Computed values

a-InGaZnO₄ cooled at a rate of 270 × 10¹² K/s, O atom (bonded to 1 In and 2 Ga at 1.83 to 2.30 Å), no defects, quench #2; r2SCAN (remark: such values missed their lab check; a learned potential made the glass); ¹⁷O quadrupole coupling C_Q (eQV_zz/h): 5.88 MHz; quadrupole asymmetry parameter η: 0.76